Simulation summary

* crystalline HfTiN2 deposited on a-Al2O3, with 2 interfacial O atoms per nm²: r²SCAN with HSE06 band edges (remark: a learned potential made the glass; doubtful) barrier height ΦBp 4.009 eV
* crystalline AlW deposited on a-Al2O3, with 4.5 interfacial O atoms per nm²: r²SCAN with HSE06 band edges (remark: a learned potential made the glass; doubtful) barrier height ΦBp 4.387 eV
* I-4 Ni3P (110)/F-43m AlP (110) contact: r²SCAN+rVV10 with HSE06 band edges (remark: this method failed a lab check: a barrier's change between two metals on one substrate) barrier height ΦBn 0.87 eV, barrier height ΦBp 1.39 eV
* NbCrN/Cd2SeTe (110) interface: r2SCAN meta-GGA areal energy density of the interface 0.25 J/m^2
* Zr3Au/O-terminated diamond (001) interface: r²SCAN with HSE06 band edges (remark: this method failed its lab check) barrier height ΦBn 3.24 eV, barrier height ΦBp 2.06 eV
* In0.125Al0.875N/AlN on AlN(0001): HSE06 + spin-orbit coupling (remark: this method failed a lab check: barrier for holes) barrier height for holes going from In0.125Al0.875N to AlN 0.306 eV
* Pmn21 Te2SO7(010) on P21/c La2SiO5(010): r²SCAN+rVV10 with HSE06 band edges barrier height for holes going from Te2SO7 to La2SiO5 -2.89 eV, barrier height for electrons going from La2SiO5 to Te2SO7 -4.31 eV
* TiSi2/6H-SiC (000-1) interface: r2SCAN meta-GGA areal energy density of the interface 2.32 J/m^2